Calculated properties

Crystal  Symmetry  Method  net magnetic moment μ [μB per atom]
Gd2Nb3N5  P63/mmc  DFT (r2SCAN)  1.4
monoclinic LiSO3F  No. 12  rev-vdW-DF2  0.0
monoclinic cesium copper iron oxide (Cs3CuFeO4)  No. 15  DFT (r2SCAN)  0.0
orthorhombic CuHgSeCl  No. 55  DFT (PBE)  0.0
monoclinic strontium calcium tungsten oxide (Sr2CaWO6)  No. 12  DFT (r2SCAN)  0.0
rhombohedral potassium lanthanum fluoride (KLaF4)  No. 166  DFT (r2SCAN)  0.0
rhombohedral copper manganese oxide (CuMnO3)  No. 161  DFT (r2SCAN)  0.4
tetragonal SrTaO2N  No. 127  DFT (r2SCAN)  0.0
orthorhombic Cs3AuSn4 intermetallic  No. 59  DFT (r2SCAN)  0.0
V3Tc2F15  Cm  r2SCAN+U  0.1
monoclinic lithium vanadium bromide (LiVBr4)  No. 14  r2SCAN+U+rVV10  0.3
TaNbTe  P4/nmm  r2SCAN+rVV10  0.0